First-principles data

Task: estimate the LC-ωPBE-D3(BJ)/SMD//B3LYP-D4 result for Ge–H bond scission by HF₂⁻(aq) in the Ge(GeH₃)(OH)₂-H cluster model of germanium (3 further explicit waters, etchant at 1 mol/L, associative path) (remark: this method missed its lab check; the change with temperature is unreliable; ωB97M-V's barriers for Ge and SiGe are far above those from measured etch rates).
Answer: log10 of the pseudo-first-order Eyring rate constant per bond in s⁻¹ at 80 °C and 1 mol/L etchant -6.8

Task: estimate the r²SCAN-D4/SMD//B3LYP-D4 result for the aqueous cleavage of the Si-O bond of Si(OH)2F-OSiH3 (a cluster model of SiO2) by water (helped by HF) (3 further explicit waters, etchant at 1 mol/L, associative path) (remark: this method missed its lab check; the change with temperature is unreliable).
Answer: log10 of the pseudo-first-order Eyring rate constant per bond in s⁻¹ at 80 °C and 1 mol/L etchant 2.5

Task: estimate the LC-ωPBE-D3(BJ)/SMD//B3LYP-D4 result for the splitting of the silicon–hydrogen bond of Si(SiH₃)₂(OH)–H (a cluster mimicking silicon) by the F⁻ anion in water (3 further explicit waters, etchant at 1 mol/L, associative path) (remark: this method missed its lab check; the change with temperature is unreliable).
Answer: log10 of the pseudo-first-order Eyring rate constant per bond in s⁻¹ at 80 °C and 1 mol/L etchant -2.4

Q: What does ωB97M-V/C-PCM//B3LYP-D4 give for acidic Sc–N hydrolysis (cluster: Sc(OH)₂(H₂O)-NHSc(OH)₂(H₂O), model for: ScN, etchant: aq. H₃O⁺) (3 further explicit waters, etchant at 1 mol/L, hydrolysis) (remark: this method missed its lab check; the change with temperature is unreliable; the metal has fewer neighbors than in many solids, so may react far more easily than its film; the metal may hold too few waters; ωB97M-V's barriers on metals are below measured ones; forms with a further bridge, which can be much lower, were left out)?
A: The log10 of the pseudo-first-order Eyring rate constant per bond in s⁻¹ at 80 °C and 1 mol/L etchant is 2.5 and the log10 of the pseudo-first-order Eyring rate constant per bond in s⁻¹ at 160 °C and 1 mol/L etchant is 4.2.

Task: estimate the PBE0-D3(BJ)/SMD//B3LYP-D4 result for the Si–C bond-breaking reaction of Si(CH₂SiH₃)₂(OH)-CH₂SiH₃ (a cluster modeling SiC or SiCO) with F⁻ in water (3 further explicit waters, etchant at 1 mol/L, associative path) (remark: this method missed its lab check; the change with temperature is unreliable).
Answer: log10 of the pseudo-first-order Eyring rate constant per bond in s⁻¹ at 80 °C and 1 mol/L etchant -11.0

Task: estimate the r²SCAN-D4/SMD//B3LYP-D4 result for the Si–N bond-breaking reaction between OH⁻ and a cluster mimicking silicon nitride (Si(NH₂)(OH)₂-NHSiH₃) under aqueous conditions (3 further explicit waters, etchant at 1 mol/L, associative path) (remark: this method missed its lab check; the change with temperature is unreliable; probably overstates the barrier, as another protonated group would leave first; ωB97M-V's Si-N barriers are far below those from measured etch rates).
Answer: log10 of the pseudo-first-order Eyring rate constant per bond in s⁻¹ at 80 °C and 1 mol/L etchant 5.1

Q: What does r²SCAN-D4/SMD//B3LYP-D4 give for the aqueous cleavage of the Si-N bond of Si(NH2)2F-NHSiH3 (a cluster model of silicon nitride) by H2O2 (keeping its O-O bond) (3 further explicit waters, etchant at 1 mol/L, associative path) (remark: this method missed its lab check; the change with temperature is unreliable; probably overstates the barrier, as another protonated group would leave first; ωB97M-V's Si-N barriers are far below those from measured etch rates)?
A: The log10 of the pseudo-first-order Eyring rate constant per bond in s⁻¹ at 80 °C and 1 mol/L etchant is 6.1.

Task: estimate the PBE0-D3(BJ)/SMD//B3LYP-D4 result for aqueous-phase Si–Cl bond breaking induced by the OH⁻ ion in Si(SiH₃)₃–Cl (model cluster for halogen-etched silicon) (3 further explicit waters, etchant at 1 mol/L, direct path with no adduct) (remark: this method missed its lab check; the change with temperature is unreliable; rough, as its top isn't a saddle).
Answer: log10 of the pseudo-first-order Eyring rate constant per bond in s⁻¹ at 80 °C and 1 mol/L etchant 4.4

Q: What does r²SCAN-D4/SMD//B3LYP-D4 give for the aqueous cleavage of the Si-N bond of Si(OH)2-NH in the ring Si(OH)2NH(SiH2NH) (a cluster model of silicon nitride) by H3PO4 (3 further explicit waters, etchant at 1 mol/L, associative path) (remark: this method missed its lab check; the change with temperature is unreliable; rough, as its top isn't a saddle; ωB97M-V's Si-N barriers are far below those from measured etch rates)?
A: The log10 of the pseudo-first-order Eyring rate constant per bond in s⁻¹ at 80 °C and 1 mol/L etchant is 11.1 and the log10 of the pseudo-first-order Eyring rate constant per bond in s⁻¹ at 160 °C and 1 mol/L etchant is 9.5.

Q: What does r²SCAN-D4/SMD//B3LYP-D4 give for the cleavage of the Ge–O bond in Ge(OH)₃-OH by aqueous HCl (3 further explicit waters, etchant at 1 mol/L, its parts already together, associative path) (remark: this method missed its lab check; the change with temperature is unreliable)?
A: The lg(k/s⁻¹) per bond from Eyring theory at 80 °C and c(preassociated etchant) = 1 mol/L is 7.9.

Task: estimate the PBE0-D3(BJ)/SMD//B3LYP-D4 result for Zn-O bond cleavage in Zn(OH)(H₂O)₂-OGa(OH)₂(H₂O) (a cluster model for In, Ga, Zn or Sn oxides such as IGZO or ITO) by HF₂⁻ in aqueous solution (3 further explicit waters, etchant at 1 mol/L, a path on which the metal first binds the new group) (remark: this method missed its lab check; the change with temperature is unreliable; the metal has fewer neighbors than in many solids, so may react far more easily than its film; the metal may hold too few waters; ωB97M-V's barriers on metals are below measured ones; forms with a further bridge, which can be much lower, were left out).
Answer: log10 of the pseudo-first-order Eyring rate constant per bond in s⁻¹ at 80 °C and 1 mol/L etchant 9.7

Task: estimate the PBE0-D3(BJ)/SMD//B3LYP-D4 result for the aqueous cleavage of the Si-C bond of Si(OH)3-C(SiH3)3 (a cluster model of SiC or SiCO) by acid hydrolysis with H3O⁺ (3 further explicit waters, etchant at 1 mol/L, associative path) (remark: this method missed its lab check; the change with temperature is unreliable; probably too high, as the hydronium must stay beside the bond).
Answer: log10 of the pseudo-first-order Eyring rate constant per bond in s⁻¹ at 80 °C and 1 mol/L etchant -13.9 and log10 of the pseudo-first-order Eyring rate constant per bond in s⁻¹ at 160 °C and 1 mol/L etchant -10.9

Q: What does ωB97M-V/C-PCM//B3LYP-D4 give for the splitting by HF₂⁻ dissolved in water of the Si-Si bond between adjacent SiH₂ units of the ring SiH₂(SiH₂)₄ (a cluster standing in for amorphous silicon) (3 further explicit waters, etchant at 1 mol/L, associative path) (remark: this method missed its lab check; the change with temperature is unreliable; rough, as its top isn't a saddle)?
A: The log10 of the pseudo-first-order Eyring rate constant per bond in s⁻¹ at 80 °C and 1 mol/L etchant is -0.3.

Task: estimate the LC-ωPBE-D3(BJ)/SMD//B3LYP-D4 result for the aqueous-phase oxidation of SiF₃-GeH₃ (a cluster representing SiGe) at the Si-Ge bond by the HO₂⁻ ion (3 further explicit waters, etchant at 1 mol/L, multistep oxidation) (remark: this method missed its lab check; the change with temperature is unreliable; ωB97M-V's barriers for Ge and SiGe are far above those from measured etch rates).
Answer: log10 of the pseudo-first-order Eyring rate constant per bond in s⁻¹ at 80 °C and 1 mol/L etchant 3.6

Q: What does r²SCAN-D4/SMD//B3LYP-D4 give for the aqueous cleavage of the Si-O bond of Si(OH)2-O in the ring Si(OH)2O(Si(OH)2O)2 (a cluster model of strained SiO2) by OH⁻ (3 further explicit waters, etchant at 1 mol/L, associative path) (remark: this method missed its lab check; the change with temperature is unreliable)?
A: The log10 of the pseudo-first-order Eyring rate constant per bond in s⁻¹ at 80 °C and 1 mol/L etchant is 5.2.

Task: estimate the LC-ωPBE-D3(BJ)/SMD//B3LYP-D4 result for the aqueous cleavage of the Si-N bond of Si(NHSiH3)2F-NHSiH3 (a cluster model of silicon nitride) by water (helped by NH4⁺) (3 further explicit waters, etchant at 1 mol/L, associative path) (remark: this method missed its lab check; the change with temperature is unreliable; ωB97M-V's Si-N barriers are far below those from measured etch rates).
Answer: log10 of the pseudo-first-order Eyring rate constant per bond in s⁻¹ at 80 °C and 1 mol/L etchant 1.1